Simulation summary

Task: estimate the PET-OMat-S (machine-learned potential) result for VCr7 in I4/mmm.
Answer: cell volume per atom 11.7 A^3/atom